ordered Mg₀.₁₂₅Zn₀.₈₇₅Se (F4̄3m, cubic), S-on-Se substitution, ordered alloy, 16e, local environment 3Zn+1Mg, average bond 2.47 Å by DD-RSH-CAM -> only stable charge state 0.00 e
ordered Mg₀.₅Zn₀.₅Se (P4̄m2, tetragonal), Cd-on-Zn substitution, ordered alloy by r2SCAN+rVV10 with HSE06 band edges -> only stable charge state 0.00 e
indium antimonide, Rh-on-In substitution by DFT-HSE06 (remark: this method missed its lab check) -> only stable charge state 0.00 e
luzonite-type Ga₀.₇₅Al₀.₂₅As, B-on-Ga substitution, ordered alloy by DFT-HSE06 -> only stable charge state 0.00 e
ordered AlSb₀.₅As₀.₅ (P4̄m2, tetragonal), Y-on-Al substitution, ordered alloy by r2SCAN+rVV10 with HSE06 band edges -> only stable charge state 0.00 e
β-molybdenum disilicide, interstitial Pt atom by DD-RSH-CAM (remark: a lower state may be missing; this method missed its lab check) -> only stable charge state 0.00 e
BiSbTe₃ (P2/m, monoclinic), In-on-Bi substitution, ordered alloy by r2SCAN+rVV10 with HSE06 band edges (remark: a further charge may be stable; this method missed its lab check) -> only stable charge state 0.00 e
Al4Sb3As (P-43m), N on As's site, an ordered alloy by r2SCAN+rVV10 with HSE06 band edges -> only stable charge state 0.00 e
rock-salt PbSe (Fm-3m), Fe on Pb's site by DD-RSH-CAM (remark: this method missed its lab check) -> only stable charge state 0.00 e
rock salt lead sulfide, Cd-on-Pb substitution by DD-RSH-CAM (remark: this method missed its lab check) -> only stable charge state 0.00 e
zinc-blende GaP (F-43m), Bi on P's site by r2SCAN with HSE06 band edges (remark: a further charge may be stable) -> only stable charge state 0.00 e
zinc telluride, interstitial K atom by DD-RSH-CAM (remark: the carriers may be the host's own; a lower state may be missing; a further charge may be stable; this method missed its lab check) -> only stable charge state 1 e
Ge4SeS3 (P-1), Te on Se's site, an ordered alloy by DFT-HSE06 -> only stable charge state 0.00 e
ordered GeSe₀.₇₅S₀.₂₅ (P1̄, triclinic), Pb-on-Ge substitution, ordered alloy, host site 2i (neighbors: 1 × S, 2 × Se, ⟨d⟩ = 2.53 Å) by DFT-HSE06 -> only stable charge state 0.00 e
zinc orthostannate (P4₁22, tetragonal), Cd-on-Zn substitution, substitutional on Wyckoff letter c (multiplicity 4), oxygen coordination number 4, mean neighbour distance 1.99 Å by r2SCAN with HSE06 band edges -> only stable charge state 0.00 e
MgZn3Se4 (P-43m), Ni on Mg's site, an ordered alloy by DD-RSH-CAM (remark: this method missed its lab check) -> only stable charge state 0.00 e
wurtzite cadmium selenide, Ba-on-Cd substitution by r2SCAN+rVV10 with HSE06 band edges (remark: a further charge may be stable) -> only stable charge state 0.00 e
ordered AlSb₀.₁₂₅As₀.₈₇₅ (F4̄3m, cubic), Sc-on-Al substitution, ordered alloy, 16e, As×4 at 2.48 Å on average by r2SCAN with HSE06 band edges -> only stable charge state 0.00 e